We ran ωB97M-V//r2SCAN+rVV10 on the reaction MoOF4 → MoOF3* + F* on non-crystalline TiO₂ with 4.1 surface OH groups per square nanometer (in-plane cell area 1.46 nm²) (remark: r2SCAN+rVV10 missed its lab check on barriers; a lower path may exist; one patch of a glass that a learned potential made) and found that its activation energy E_a referenced to the adsorbed state is 0.73 eV and its apparent barrier (transition state vs. separated reactants) is -0.71 eV.
When the reaction Al(CH3CH(CH2)CH3)2(acac)* → Al(CH3CH(CH2)CH3)(acac)* + CH3CH(CH2)CH3* on Al-terminated RuAl(100) (acac: acetylacetonate) is calculated with optB88-vdW//rev-vdW-DF2 (remark: this method puts whole depositions too far uphill), the reaction energy with each species adsorbed separately is -0.10 eV.
We ran r2SCAN+rVV10//rev-vdW-DF2 on the reaction Ni(CH2CHCH2)(Cp)* → Ni(CH2CCH2)(Cp)* + H* on Si-terminated NiSi2(111) (remark: this method puts whole depositions too far uphill) and found that its reaction energy with each species adsorbed separately is -0.51 eV.
We ran PBEsol + Landauer transport on Ti substituting for Cu at the (211) twin boundary in θ-CuAl2 (1.36 solute atoms per nm²) (remark: the same calculation in r2SCAN missed its lab check on pure metals' clean boundaries; may include another fault beside the boundary; a lower, rearranged form isn't counted; may not be converged) and found that its solute-induced increase in specific grain boundary resistance is 0.143 fΩ m², its AR is 1.01 fΩ m², its mean reflection coefficient for electrons is 49.9 % and its Landauer conductance per unit cross-sectional area is 0.4942 ×10¹⁵ S/m².
We ran PBE0-D3(BJ)/SMD//B3LYP-D4 on aqueous Si-Cl scission on post-halogen-etch Si (SiH(SiH₃)₂-Cl cluster) with F⁻ as the attacking species (associative attack at 1 molar etchant, with 3 more water molecules included explicitly) (remark: this method missed its lab check; no saddle was found, so a constrained structure stands in for it) and found that its Gibbs energy at 25 °C of the second transition state, where the silicon–chlorine bond breaks, referenced to infinitely separated reactants is 8.9 kJ mol⁻¹.
We ran HSE06 on r2SCAN geometries on an O atom (bonded to 3 In and 1 Zn at 1.97 to 2.45 Å) in a-InGaZnO₄ obtained at a quenching rate of 3 K ps⁻¹ (melt-quench model no. 8, without defects) (remark: such values missed their lab check; a learned potential made the glass; the sign means little, as η is near 1) and found that its C_Q(¹⁷O) is 2.00 MHz.
When Si–Si bond cleavage by aqueous F⁻ at the (100)-like SiF₂-Si edge site of the H-terminated Si10 cage cluster (associative attack at 1 molar etchant, with 3 more water molecules included explicitly) is calculated with ωB97M-V/C-PCM//B3LYP-D4 (remark: this method missed its lab check), the overall free-energy barrier ΔG‡ (25 °C, largest climb from the reactants or any earlier minimum) is 42.1 kJ mol⁻¹ and the log10 of the per-bond transition state theory rate in s⁻¹ at 25 °C in 1 M etchant is 5.4.
We ran HSE06 on r2SCAN+rVV10 geometries on Y-substituted polar orthorhombic Hf₀.₅Zr₀.₅O₂ with Y on 12.5% of cation sites and 3.12% of the O sites vacant to compensate it ((111) thin film under +2% biaxial strain, one quasirandom Hf₁₄Zr₁₄Y₄O₆₂ supercell) (remark: not checked against measurements; the polar phase is strongly distorted) and found that its calculated energy gap (counting any defect levels) is 5.27 eV.
When an O atom (bonded to 2 Ga and 1 Zn; 3.07 Å from the defect) at an O vacancy holding one H (charge -1; as H on metal; the missing O was bonded to 2 Ga and 1 Zn; nearest metals Zn at 1.9 Å, Ga at 2.0 Å, Ga at 2.7 Å, Ga at 3.2 Å and In at 3.4 Å) in a-InGaZnO (In:Ga:Zn = 1:3:2) is calculated with r²SCAN (remark: such values missed their lab check; a learned potential made the glass; metals trap two of the electrons, and in HSE06 such forms are almost never as stable as charge +1), the C_Q(¹⁷O) is 4.80 MHz and the quadrupole asymmetry parameter η is 0.62.
When a Si atom (bonded to 2 H and 2 N, and to O of the surface) of intact adsorbed SiH2(NEt2)2 on bare α-Al₂O₃ (0001) substrate (surface concentration Γ = 0.73 nm⁻²) is calculated with PBEsol ΔSCF on r2SCAN+rVV10 geometries (remark: not checked against measurements; partly dissociated, with a bond stretched by over 18%), the core-level Si 2p3/2 binding-energy shift (relative to Si bonded to 2 H and 2 N in gaseous SiH2(NEt2)2) is 0.32 eV.
When a pair of neutral F and Ta atoms in vacuum (lowest-energy state found, separate α and β spatial orbitals) is calculated with scalar-relativistic ωB97M-V (remark: unlike r2SCAN's), the N_α − N_β at R = 1.5 Å is 2.
When the reaction BN(CH3)2* → N(CH3)2* + B* on Mo(111) is calculated with harmonic transition-state theory on RPBE//rev-vdW-DF2, the log10 of the forward rate constant in s⁻¹ at 200 °C is 3.2, the log10 of the forward rate constant in s⁻¹ at 300 °C is 5.0 and the log10 of the forward rate constant in s⁻¹ at 400 °C is 6.2.
When an O atom (bonded to 2 In and 1 Ga at 1.88 to 2.18 Å) in a-InGaZnO (In:Ga:Zn = 3:1:1) (melt-quench model no. 3, without defects) is calculated with HSE06 on r2SCAN geometries (remark: such values missed their lab check; a learned potential made the glass), the C_Q(¹⁷O) is 4.11 MHz.
When the gas-phase dissociative electron attachment e⁻ + ReO3H → ReO2H⁻ + O is calculated with B2GP-PLYP-D3(BJ)//ωB97X-D3(BJ) (remark: not checked against measurements), the minimum energy thermochemically required for the reaction at 0 K is 4.49 eV.
When an F atom (in BF2; bonded to B; one of 2 alike) of reacted BF3 (split into BF2 (on O) and F (on Si)) on dried non-crystalline SiO₂ with strained, surface-exposed Si and free OH at an areal density of 1.4 nm⁻² (surface concentration Γ = 0.69 nm⁻²) is calculated with HSE06 ΔSCF on r2SCAN+rVV10 geometries (remark: not checked against measurements; one small patch, and a learned potential made the glass; the surface is metastable, as it has a lower form; other products may be lower), the F 1s binding energy shift relative to F bonded to B in gas-phase BF₃ is -1.41 eV.
When the reaction P-O + H2 → P-H + H-O of one molecule with one P-O bond in Si₂₈B₆P₄O₇₅ glass (a borophosphosilicate with Si, B and P in the atomic proportions 14:3:2) (at one 1.57 Å bond picked for a low product, with the attacked P bonded to 4 O, and the leaving O to 1 P and 1 Si at an angle of 163° to the bond, with the molecule beside it, before it reacts) is calculated with r2SCAN+rVV10 (remark: the glass is a bond-switching model), the q_Bader(attacked P) is 3.77 e, the net Bader charge on the departing O is -1.61 e, the atoms-in-molecules (AIM) net charge of the molecule's attacking hydrogen is -0.02 e and the atoms-in-molecules (AIM) net charge of the transferred hydrogen is 0.03 e.